PBE+D3(BJ) run on SnGeP2 [R3m] finished: formation enthalpy = 0.08 eV atom⁻¹
PET-MAD-S 1.6 (machine-learned potential) run on PtCuAl4 [Cmmm] (remark: without LO-TO splitting) finished: highest phonon wavenumber at q = 0 (without LO–TO splitting) = 377 cm⁻¹